First-principles data

Crystal; Space group; Case; Functional; Result
CaMg2MnSe4; Fmmm, no. 69; point defect Bi_Se (next to 1 Ca, 4 Mg and 1 Mn), 1 in 16; PET-OMat-S (machine-learned potential); substitution energy 2.85 eV
TaCrAlC; P-6m2, no. 187; (11-20) surface plane, 6.0 Å film; PBEsol; "average DOS within approximately ±0.2 eV of the Fermi level 0.619 states/eV per atom; DOS spin polarization near E_F 15.18 %; max. atomic spin moment m_s 1.720 μ_B"
ordered Sn0.25Ge0.5Si0.25Se2; P2, no. 3; -; PBEsol; E_form -0.28 eV per atom
TaRuCu3Pt; R3m, no. 160; -; r2SCAN; "transverse acoustic velocity v_T in polycrystalline form 2.267 km/s; Debye temperature derived from elastic moduli 319.6 K"
SrPd4In6; I-42m, no. 121; (100) surface plane, 10.5 Å film; HSE06; calculated bandgap energy 0.00 eV
ordered Mg0.5Zn0.5Sc; P4/mmm, no. 123; -; PBEsol; calculated bandgap energy 0.00 eV
CaSnO3; Cmcm; (110) surface, 12.0 Å film; PBEsol; calculated lowest direct bandgap 1.644 eV
LaB2C; R-3m, no. 166; point defect Sc_La (3-fold site), 1 in 6; TASK; average DOS within approximately ±0.4 eV of the Fermi level 0.230 states/eV per atom
La6Pd6Ag6Al11Ga; Cmm2; -; r²SCAN+D3(BJ); average DOS within approximately ±0.4 eV of the Fermi level 0.604 states/eV per atom
SmPtSn; P-62m, no. 189; -; HISS; "average DOS within approximately ±0.4 eV of the Fermi level 0.245 states/eV per atom; DOS spin polarization near E_F 9.79 %; max. atomic spin moment m_s 5.100 μ_B"
Cs2CaCl2I2; I4/mmm; Te substituting for Cl, 1 in 10; LDA; "total spin moment m_s of the cell 1 μ_B; max. atomic spin moment m_s 0.655 μ_B"
Al3PAsSb; P3m1; Si substituting for As (site 1 of 2), 1 in 8; PBEsol; substitution energy 1.50 eV